Calculated properties

gas-phase ion-pair formation e⁻ + SiPhCl3 → SiPhCl2⁺ + Cl⁻ + e⁻
functional: B2GP-PLYP-D3(BJ)//ωB97X-D3(BJ)
remark: not checked against measurements
thermochemical threshold Eth(0 K): 7.91 eV

the gas-phase dissociative ionization e⁻ + Ta(SH)4 → Ta(SH)3 + SH⁺ + 2 e⁻
functional: B2GP-PLYP-D3(BJ)//ωB97X-D3(BJ)
remark: not checked against measurements; a ground state's spin is unsure
thermochemical threshold Eth(0 K): 14.05 eV

the gas-phase dissociative ionization e⁻ + AsCl2(NEtMe) → AsCl2⁺ + NEtMe + 2 e⁻
functional: B2GP-PLYP-D3(BJ)//ωB97X-D3(BJ)
remark: not checked against measurements
thermochemical threshold Eth(0 K): 11.20 eV

gas-phase negative ion formation via e⁻ + TaCl5 → TaCl4 + Cl⁻
functional: B2GP-PLYP-D3(BJ)//ωB97X-D3(BJ)
remark: not checked against measurements
thermochemical threshold Eth(0 K): 0.22 eV

the gas-phase dissociative ionization e⁻ + BCl2(NMe3) → BCl(NMe3) + Cl⁺ + 2 e⁻
functional: CCSD(T)//ωB97X-D3(BJ)
remark: not checked against measurements
thermochemical threshold Eth(0 K): 17.17 eV

reaction CrO2Br2(g) + e⁻ → CrOBr2⁺(g) + O(g) + 2e⁻
functional: CCSD(T)//ωB97X-D3(BJ)
remark: not checked against measurements; some of this molecule's thresholds have a large triples correction
thermochemical threshold Eth(0 K): 14.65 eV

dissociative ionization of gaseous Ta(SH)2 by electron impact to give Ta(SH) + SH⁺ + 2 e⁻
functional: CCSD(T)//ωB97X-D3(BJ)
remark: not checked against measurements; a ground state's spin is unsure
thermochemical threshold Eth(0 K): 14.33 eV

gas-phase dissociative electron attachment e⁻ + ZnCl2(NHMe2) → ZnCl(NHMe2)⁻ (as loosely held pieces) + Cl
functional: r2SCAN-D4//ωB97X-D3(BJ)
remark: not checked against measurements
thermochemical threshold Eth(0 K): 3.04 eV